We ran r2SCAN+rVV10 on CsAgCeBr6 (P-31c, no. 163) and found that its average Bader volume of Cs is 39.2 Å^3, its average Bader volume of Ag is 19.6 Å^3, its average Bader volume of Ce is 18.8 Å^3 and its average Bader volume of Br is 39.7 Å^3.
When Rh2PdSb (I4/mmm, no. 139) is calculated with DFT-r2SCAN, the average Bader volume of Rh is 15.4 Å^3, the average Bader volume of Pd is 14.8 Å^3 and the average Bader volume of Sb is 16.1 Å^3.
When Li2Lu3Ge3 (Cmcm, no. 63) is calculated with DFT-r2SCAN, the average Bader volume of Li is 3.3 Å^3, the average Bader volume of Lu is 17.9 Å^3 and the average Bader volume of Ge is 32.1 Å^3.
We ran r2SCAN+rVV10 on YZrTe3 (C2/m, no. 12) and found that its average Bader volume of Y is 16.2 Å^3, its average Bader volume of Zr is 15.8 Å^3 and its average Bader volume of Te is 40.8 Å^3.
We ran DFT-r2SCAN on Ac2MnScS6 (P21/c) and found that its average Bader volume of Mn is 10.3 Å^3, its average Bader volume of Sc is 10.1 Å^3, its average Bader volume of Ac is 23.7 Å^3 and its average Bader volume of S is 27.2 Å^3.
When Cs2KBO3 (C2, no. 5) is calculated with DFT-r2SCAN, the average Bader volume of Cs is 35.6 Å^3, the average Bader volume of K is 19.4 Å^3, the average Bader volume of B is 1.8 Å^3 and the average Bader volume of O is 18.5 Å^3.
When C13H9F2NO (P-1) is calculated with r2SCAN+rVV10, the average Bader volume of C is 9.7 Å^3, the average Bader volume of H is 5.4 Å^3, the average Bader volume of O is 17.9 Å^3, the average Bader volume of N is 13.7 Å^3 and the average Bader volume of F is 15.1 Å^3.
When Cs4Zr6BBr17 (P-421m, no. 113) is calculated with r2SCAN+rVV10, the average Bader volume of Cs is 38.8 Å^3, the average Bader volume of Zr is 14.1 Å^3, the average Bader volume of B is 17.4 Å^3 and the average Bader volume of Br is 35.8 Å^3.
We ran DFT-r2SCAN on Ba3Sr12Ca (P4/mmm) and found that its average Bader volume of Ba is 51.9 Å^3, its average Bader volume of Sr is 58.1 Å^3 and its average Bader volume of Ca is 80.0 Å^3.
We ran DFT-r2SCAN on Sc2Pd3Si5 (Ibam, no. 72) and found that its average Bader volume of Sc is 11.9 Å^3, its average Bader volume of Pd is 20.4 Å^3 and its average Bader volume of Si is 15.1 Å^3.
We ran DFT-r2SCAN on NbMoPd4 (Pmmm, no. 47) and found that its average Bader volume of Nb is 13.3 Å^3, its average Bader volume of Mo is 13.9 Å^3 and its average Bader volume of Pd is 15.9 Å^3.
We ran DFT-r2SCAN on FeTh2Se5 (C2/c, no. 15) and found that its average Bader volume of Fe is 12.2 Å^3, its average Bader volume of Th is 21.1 Å^3 and its average Bader volume of Se is 28.6 Å^3.